Calculated properties

Cl substituted at Sc sites of the Al3Sc(111)/wurtzite AlN(000-1) coincidence interface, N-terminated on the AlN side, 1.16 nm² of interface per solute atom, surface cell ratio 4:13, relative rotation 13.9°, residual AlN strain 3.2% / 3.2%; r²SCAN (remark: not checked against measurements; an idealized interface, with no sites tried inside the AlN; a lower, rearranged form isn't counted; the conductor would break within itself first; the fracture surfaces are metastable; includes a transfer of charge that parted faces wouldn't have); segregation energy at the AlN fracture surface relative to substitutional solute in bulk Al3Sc (negative if favourable) -2.80 eV